Computed values

V(SO4)F3 in Pbcn was studied in r2SCAN+rVV10 shifted to the HSE06 gap, where its theoretical onset energy in excess of the band gap Eg equals 0.08 eV, its direct-transition absorption onset at α = 10 × 10⁴ cm⁻¹ equals 2.28 eV, its α_dir(589 nm) equals 1.2 per μm and its maximum theoretical PV efficiency for a 0.5-micrometer-thick absorber (direct absorption only) equals 19.1 %.
Within DFT (r2SCAN), Ta3Mo in Pmma is found to have a G-modulus of 71.9 GPa, a Young's modulus of elasticity of 194 GPa, a transverse contraction ratio of 0.35, a crystal density of 15.3 g/cm^3, a bulk modulus of 219 GPa and a universal elastic anisotropy (AU) of 0.19.
Within r2SCAN+rVV10, KHgI in P4/nmm is found to have an effective mass of holes in the a–b plane of 0.25 m_e.
Within DFT (r2SCAN), BiIn2IrO8 in Cmmm is found to have a band-gap shift per unit pressure of 0.7 meV/GPa, a theoretical band gap volume deformation potential of -0.12 eV, a theoretical aV (lowest direct gap) of -0.18 eV, a logarithmic derivative of the magnetic moment with respect to volume of 0.29 and a bulk modulus of 165 GPa.
Within r2SCAN+U shifted to the HSE06 gap, MgZn2Mn3O8 in P1 is found to have a principal refractive index at 589 nm (35° from b) of 2.21, a principal index of refraction at λ = 589 nm with vibration direction 58° from c of 2.33 and an index of refraction at 25° to the a-axis for a wavelength of 589 nm of 2.39.
ordered Ta2.2Nb0.8B4 in Immm was studied in DFT (r2SCAN), where its σ_abs/V for a small spherical nanoparticle in water at λ = 400–700 nm equals 15 μm²/μm³ and its σ_abs/V for a small spherical nanoparticle in water at λ = 700–1350 nm equals 5.1 μm²/μm³.
C18H12N2O6 in P-1 was studied in hybrid DFT (HSE06), where its theoretical band gap equals 3.0 eV.
Within r2SCAN with spin–orbit coupling, Li2UMo2O10 in P-1 is found to have a spin-orbit-induced spin splitting in the valence band of 0.00 meV, a valence-band spin-splitting constant of 0.00 eV Å, a magnitude of the conduction-band spin splitting of 0.00 meV and a conduction-band spin-splitting constant α of 0.00 eV Å.